Simulation summary

According to DFT (PBEsol), CsKS in F-43m has a volume of 38.7 Å^3/atom.
According to r2SCAN meta-GGA, D023-ZrGa3 in I4/mmm has a ρ of 7.321 g/cm^3, a mean nearest-neighbour distance of 2.796 angstrom, a lattice parameter a of 3.953 angstrom, a lattice parameter c of 17.44 angstrom and an average distance from the Ga site to its 12 nearest neighbors of 2.894 angstrom. When it is measured, a = 3.96, c = 17.439 Å (D023).
According to DFT (PBE), InAu in P4/mmm has a density of states within about 0.2 eV of the Fermi energy of 0.421 states/eV per atom.
At the HSEsol level, a 2D form of SnGaSbS4 (remark: doubtful) shows a conduction band minimum below the vacuum level of 4.56 eV.
At the GLLB-SC level, chalcopyrite CdGeP2 in I-42d shows a calculated bandgap of 1.58 eV. When it is measured, the band gap is 1.72 eV (chalcopyrite, 300 K, direct, undoped).
At the DFT-LDA level, ZnPbTe2 in P-4m2 (same cell size and shape as HgZnTe2) shows a minimum optical phonon frequency ω_min at the Γ point (imaginary modes negative) of -41.17 cm-1.
At the r2SCAN+rVV10 level, D022 Al3V (+2.4% equibiaxial strain in (001)) shows a volume of 14.9 Å^3/atom.
According to DFT-LDA, GaAlN2 in P3m1 (P3m1 order with 38% unlike pairs) (remark: doubtful: it includes the strain energy of another functional's geometry) has an E_rel (reference: P3m1 ordering, 25% unlike pairs) of 0.095 meV atom⁻¹.
According to DFT (PBE), Ni2FeO4 in Fd-3m (+1% equibiaxial strain in (001)) (remark: doubtful) has a density of states within about 0.4 eV of the Fermi energy of 0.812 states/eV per atom, a strain energy Es of 0.421 meV atom⁻¹ and an average in-plane normal stress (+ tensile, − compressive) of 0.990 GPa.
At the PET-OMat-S (machine-learned potential) level, Hf3CN in R-3 shows a minimum optical phonon frequency ω_min at the Γ point (imaginary modes negative) of 108.3 cm-1.
At the rev-vdW-DF2 level, NiMnP2S6 in C2 (under biaxial strain of -3.6% in the (001) plane, other dimensions fixed) (remark: doubtful: the gap is so narrow that the bands may be crossed or inverted) shows a calculated bandgap of 0.10 eV.
According to PET-OMat-S+D3(BJ) (machine-learned potential), AlGaInAs3 in Cm has a formation energy from the elements of -0.27 eV/atom.
According to WC, BiPbGeTaO6 in F-43m has a volume of 15.3 Å^3/atom.
According to DFT-LDA, gamma-Nb4N3 in I4/mmm has a volume of 11.5 Å^3/atom.
According to GW (G0W0 from PBE), H2CdSnO4 in Pm has a calculated minimum direct energy gap of 2.630 eV.
At the DFT (PBE) level, Nb2Ti3N5 in R-3m (-1.2% equibiaxial strain in (10-10)) shows a volume of 9.9 Å^3/atom.